First-principles data

Crystal  Symmetry  System  lab value  Method  Electron affinity χ [eV]
rutile TiO2 (001)  P42/mnm  thickness t = 7.4 Å  TiO2 (rutile, P42/mnm): electron affinity = 3.9 eV (approximate)  GGA-PBEsol  4.10